Simulation summary

| Formula | Space group | Case | Functional | Remark | Result |
|---|---|---|---|---|---|
| (211) cubic Rh2FeAl surface | Fm-3m | - | r2SCAN | - | work function 4.32 eV |
| orthorhombic Hf2WO6F2 | Cmm2 | - | r2SCAN | - | formation energy -3.29 eV/atom |
| rhombohedral NaScZr2N4 | R-3m | - | r2SCAN | - | density 5.07 g/cm³; energy above competing phases 1 meV/atom; cohesive energy 6.20 eV/atom |
| monoclinic TlBa2ReO6 | P21/c | - | r2SCAN | - | formation energy -2.27 eV/atom |
| orthorhombic Sc37Si30S7 | Cmmm | - | r2SCAN | - | density 3.39 g/cm³; energy above competing phases 2 meV/atom; cohesive energy 5.29 eV/atom; states at Fermi level 0.44 per eV per atom |
| Ba11As4Se5 | C2 | neutral Se vacancy | r2SCAN | - | change of the net moment by a vacancy 0.00 μB |
| (114) tetragonal Mn3Co4Si surface | I4/mmm | - | r2SCAN | - | surface energy 2.43 J/m2 |
| rhombohedral Pt4Ga3Ge4 | R3m | - | r2SCAN | - | volume 17.4 Å³/atom |
| rhombohedral Li6LaSb3 | R-3m | - | r2SCAN | - | density 4.32 g/cm³; energy above competing phases 4 meV/atom; cohesive energy 3.02 eV/atom |
| rhombohedral TaWN3 | R3m | - | r2SCAN | - | net magnetic moment 0.00 μB/atom |
| LiAgSiS3 | P21/c | - | r2SCAN+rVV10 | - | density 3.18 g/cm³; energy above competing phases 7 meV/atom; cohesive energy 3.97 eV/atom |
| hexagonal KZr2O3 | P63/mmc | - | r2SCAN | - | net magnetic moment 0.00 μB/atom |
| hexagonal BaNb2O4 | P63/mmc | - | r2SCAN | - | formation energy -2.78 eV/atom |
| Ni6Au3Ga2 | P-1 | - | r2SCAN | the magnetic order is undecided | net magnetic moment 0.18 μB/atom |
| orthorhombic AgNbO2F2 | Cmmm | - | HSE06 | - | calculated least direct gap 3.07 eV |
| Sc7VO12 | C2/c | - | HSE06 | the magnetic order is undecided | largest atomic moment 1.55 μB; magnetisation 0.00 T; lead of parallel spins over the best other order -1 meV per magnetic atom |